Calculated properties

Within Eliashberg theory (on r2SCAN's linear response, with PBEsol's spin-orbit correction), BRu6Ta2 (#225) is found to have an electron–phonon coupling constant times mean square phonon energy of 308 meV² and a logarithmic average phonon frequency ω_log in r2SCAN, including any spin-orbit correction of 20.9 meV.
CuPt7 (#225) was studied in Eliashberg theory (on r2SCAN's linear response, with PBEsol's spin-orbit correction), where its electron–phonon coupling constant times mean square phonon energy equals 80.3 meV² and its logarithmic average phonon frequency ω_log in r2SCAN, including any spin-orbit correction equals 11.5 meV.
GaSn3Zr5 (#193) was studied in Eliashberg theory (on r2SCAN's linear response, with PBEsol's spin-orbit correction), where its electron–phonon coupling constant times mean square phonon energy equals 129.5 meV² and its logarithmic average phonon frequency ω_log in r2SCAN, including any spin-orbit correction equals 14.9 meV.
Within r2SCAN, orthorhombic dinickel silicide is found to have an electron–phonon coupling constant times mean square phonon energy of 184 meV² and a logarithmic average phonon frequency ω_log in r2SCAN, including any spin-orbit correction of 18.0 meV.
Within r2SCAN, Pd3B (Pnma) is found to have an electron–phonon coupling constant times mean square phonon energy of 200 meV² and a r2SCAN logarithmically averaged phonon energy ħω_log of 17.4 meV.
Within Eliashberg theory (on r2SCAN's linear response, with PBEsol's spin-orbit correction), GaPtY (#62) is found to have an electron–phonon coupling constant times mean square phonon energy of 85.3 meV² and a logarithmic average phonon frequency ω_log in r2SCAN, including any spin-orbit correction of 10.7 meV.
Ag7Cu2 (#139) was studied in r2SCAN, where its electron–phonon coupling constant times mean square phonon energy equals 33.2 meV² and its logarithmic average phonon frequency ω_log in r2SCAN, including any spin-orbit correction equals 11.0 meV.
Within r2SCAN, B3MoY (#11) is found to have an electron–phonon coupling constant times mean square phonon energy of 471 meV² and a logarithmic average phonon frequency ω_log in r2SCAN, including any spin-orbit correction of 35.2 meV.
Within r2SCAN, Ag8Na3Rb (#160) is found to have an electron–phonon coupling constant times mean square phonon energy of 27.9 meV² and a logarithmic average phonon frequency ω_log in r2SCAN, including any spin-orbit correction of 8.5 meV.
Within r2SCAN, CsCl-type MgRh (#221) is found to have an electron–phonon coupling constant times mean square phonon energy of 62 meV² and a logarithmic average phonon frequency ω_log in r2SCAN, including any spin-orbit correction of 14.7 meV.
Within r2SCAN, Pd2Zn (#139) is found to have an electron–phonon coupling constant times mean square phonon energy of 33.2 meV² and a logarithmic average phonon frequency ω_log in r2SCAN, including any spin-orbit correction of 14.5 meV.
CuPd2Zr (#139) was studied in r2SCAN, where its electron–phonon coupling constant times mean square phonon energy equals 59.6 meV² and its logarithmic average phonon frequency ω_log in r2SCAN, including any spin-orbit correction equals 15.7 meV.
Within r2SCAN, AgBa12Pt5 (#12) is found to have an electron–phonon coupling constant times mean square phonon energy of 9.38 meV² and a r2SCAN logarithmically averaged phonon energy ħω_log of 6.1 meV.
ScNi3B2 (Imma) was studied in r2SCAN, where its electron–phonon coupling constant times mean square phonon energy equals 399 meV² and its r2SCAN logarithmically averaged phonon energy ħω_log equals 24.8 meV.
ThAgSn2 (I4/mmm) was studied in Eliashberg theory (on r2SCAN's linear response, with PBEsol's spin-orbit correction), where its electron–phonon coupling constant times mean square phonon energy equals 50.1 meV² and its logarithmic average phonon frequency ω_log in r2SCAN, including any spin-orbit correction equals 8.4 meV.
D022-TiGa3 (I4/mmm) was studied in r2SCAN, where its electron–phonon coupling constant times mean square phonon energy equals 110 meV² and its logarithmic average phonon frequency ω_log in r2SCAN, including any spin-orbit correction equals 18.8 meV.
Within Eliashberg theory (on r2SCAN's linear response, with PBEsol's spin-orbit correction), SbSc4Te3 (#139) is found to have an electron–phonon coupling constant times mean square phonon energy of 103 meV² and a logarithmic average phonon frequency ω_log in r2SCAN, including any spin-orbit correction of 13.7 meV.
TaW (#65) was studied in Eliashberg theory (on r2SCAN's linear response, with PBEsol's spin-orbit correction), where its electron–phonon coupling constant times mean square phonon energy equals 136 meV² and its logarithmic average phonon frequency ω_log in r2SCAN, including any spin-orbit correction equals 15.5 meV.
Within r2SCAN, Ba2Mg (I4/mmm) is found to have an electron–phonon coupling constant times mean square phonon energy of 43 meV² and a logarithmic average phonon frequency ω_log in r2SCAN, including any spin-orbit correction of 8.2 meV.
La6Pd13Zn4 (#229) was studied in r2SCAN, where its electron–phonon coupling constant times mean square phonon energy equals 35.6 meV² and its logarithmic average phonon frequency ω_log in r2SCAN, including any spin-orbit correction equals 10.1 meV.
Zr3Ru4In (R-3m) was studied in r2SCAN, where its electron–phonon coupling constant times mean square phonon energy equals 95.2 meV² and its logarithmic average phonon frequency ω_log in r2SCAN, including any spin-orbit correction equals 17.6 meV.
Within Eliashberg theory (on r2SCAN's linear response, with PBEsol's spin-orbit correction), PbRh2Th2 (#127) is found to have an electron–phonon coupling constant times mean square phonon energy of 46.8 meV² and a logarithmic average phonon frequency ω_log in r2SCAN, including any spin-orbit correction of 8.5 meV.
Co3NiSi8 (#221) was studied in r2SCAN, where its electron–phonon coupling constant times mean square phonon energy equals 368 meV² and its logarithmic average phonon frequency ω_log in r2SCAN, including any spin-orbit correction equals 28.7 meV.
Within r2SCAN, CaRh5Sc4 (#123) is found to have an electron–phonon coupling constant times mean square phonon energy of 39.8 meV² and a logarithmic average phonon frequency ω_log in r2SCAN, including any spin-orbit correction of 17.7 meV.
Ag2Ca (#74) was studied in r2SCAN, where its electron–phonon coupling constant times mean square phonon energy equals 29.7 meV² and its logarithmic average phonon frequency ω_log in r2SCAN, including any spin-orbit correction equals 9.0 meV.
TaTc (Pm-3m) was studied in r2SCAN, where its electron–phonon coupling constant times mean square phonon energy equals 67.1 meV² and its r2SCAN logarithmically averaged phonon energy ħω_log equals 21.1 meV.
Within Eliashberg theory (on r2SCAN's linear response, with PBEsol's spin-orbit correction), IrPtTe3 (#166) is found to have an electron–phonon coupling constant times mean square phonon energy of 96.8 meV² and a logarithmic average phonon frequency ω_log in r2SCAN, including any spin-orbit correction of 10.0 meV.
Within r2SCAN, AsSc5Se5 (#12) is found to have an electron–phonon coupling constant times mean square phonon energy of 133 meV² and a logarithmic average phonon frequency ω_log in r2SCAN, including any spin-orbit correction of 21.1 meV.
Cu2Si3Y2 (#63) was studied in r2SCAN, where its electron–phonon coupling constant times mean square phonon energy equals 165 meV² and its logarithmic average phonon frequency ω_log in r2SCAN, including any spin-orbit correction equals 20.8 meV.
MgOY3 (#221) was studied in r2SCAN, where its electron–phonon coupling constant times mean square phonon energy equals 125 meV² and its logarithmic average phonon frequency ω_log in r2SCAN, including any spin-orbit correction equals 19.3 meV.
Within r2SCAN, Pd4Se (#114) is found to have an electron–phonon coupling constant times mean square phonon energy of 60.4 meV² and a logarithmic average phonon frequency ω_log in r2SCAN, including any spin-orbit correction of 11.7 meV.
Within Eliashberg theory (on r2SCAN's linear response, with PBEsol's spin-orbit correction), AuGaSr (#44) is found to have an electron–phonon coupling constant times mean square phonon energy of 64.5 meV² and a logarithmic average phonon frequency ω_log in r2SCAN, including any spin-orbit correction of 9.5 meV.